Computed values

We ran DFT (PBEsol) on Hf₈S (P6̄2m) and found that its V/N is 20.3 Å3/atom.